{"compound": "La2Au4GaGe3", "space_group": "P-4m2", "method": "r2SCAN meta-GGA", "average volume of lanthanum atoms by Bader partitioning [Å3]": 22.4, "average volume of gold atoms by Bader partitioning [Å3]": 23.8, "average volume of gallium atoms by Bader partitioning [Å3]": 15.9, "average volume of germanium atoms by Bader partitioning [Å3]": 17.8}
{"compound": "Ta₂SiC", "space_group": "P6₃/mmc, No. 194", "method": "r2SCAN meta-GGA", "average volume of tantalum atoms by Bader partitioning [Å3]": 12.8, "average volume of silicon atoms by Bader partitioning [Å3]": 18.0, "average volume of carbon atoms by Bader partitioning [Å3]": 11.3}
{"compound": "BaSiO₃", "space_group": "R-3m, No. 166", "method": "r2SCAN meta-GGA", "average volume of barium atoms by Bader partitioning [Å3]": 20.3, "average volume of silicon atoms by Bader partitioning [Å3]": 2.7, "average volume of oxygen atoms by Bader partitioning [Å3]": 12.1}
{"compound": "C₁₂H₁₀N₂NiO₄", "space_group": "C2/c, No. 15", "method": "r²SCAN+rVV10", "average volume of nitrogen atoms by Bader partitioning [Å3]": 13.1, "average volume of hydrogen atoms by Bader partitioning [Å3]": 6.4, "average volume of nickel atoms by Bader partitioning [Å3]": 8.8, "average volume of carbon atoms by Bader partitioning [Å3]": 10.4, "average volume of oxygen atoms by Bader partitioning [Å3]": 15.6}